DFT results

r2SCAN+D3(BJ)-ATM run on NaTaN2 (I-42d), (110)-oriented surface, thickness t = 15.0 Å finished: ionization energy = 3.93 eV
PET-MAD-S 1.6 (machine-learned potential) run on MgIn5Se8 (I-4m2), neutral selenium vacancy (next to 3 In and 1 Mg), 28-atom supercell, elemental reference states finished: formation energy E_f = 2.99 eV
DD-RSH-CAM run on chalcopyrite CdSiAs2 finished: calculated VBM–CBM gap = 1.29 eV [experiment: band gap 1.55 eV (chalcopyrite, at Γ)]
PBEsol run on Li2PdTeO6 (R3), neutral native tellurium interstitial, 40-atom supercell, elemental reference states finished: formation energy E_f = 1.88 eV